{"compound": "RbI", "space_group": "Cmcm", "experiment": "RbI (rocksalt, Fm-3m): bulk modulus = 10.6 GPa (293 K)", "method": "r2SCAN+rVV10", "bulk modulus B [GPa]": 14}